First-principles data

With r2SCAN+U, we obtain for NiTiMoO6 in P4_2nm an energy separation to the next valence band of the same spin of 0.07 eV. Calculations on K3Ba2UO6 in C2/m with r2SCAN+U yield an energy separation to the next valence band of the same spin of 1.40 eV and a separation of the valence-band edges of the two spin channels of 1.41 eV.